{"formula": "Co1 Pt1 Si4", "sg": "No. 123", "case": "pressure: 12 GPa", "xc": "HISS+SOC", "density of states within about 0.2 eV of the Fermi energy [states/eV per atom]": 0.176}
{"formula": "Mo1 Se3 Te1 V1", "sg": "No. 156", "xc": "optB88-vdW", "density of states within about 0.2 eV of the Fermi energy [states/eV per atom]": 0.315, "near-EF spin polarization [%]": -57.54, "largest local spin magnetic moment μ_spin [μ_B]": 0.873}
{"formula": "Ni1 Si1 Y1", "sg": "No. 129", "xc": "PBEsol", "density of states within about 0.2 eV of the Fermi energy [states/eV per atom]": 0.915, "Hill shear modulus [GPa]": 55.75, "VRH Young's modulus [GPa]": 142.3, "single-crystal elastic constant C11 [GPa]": 188.5, "single-crystal elastic constant C12 [GPa]": 59.23, "single-crystal elastic constant C13 [GPa]": 74.78}
{"formula": "L12 FeCu3", "xc": "HSE06", "remark": "not the ground state", "density of states within about 0.2 eV of the Fermi energy [states/eV per atom]": 0.812, "near-EF spin polarization [%]": -66.18, "largest local spin magnetic moment μ_spin [μ_B]": 3.424}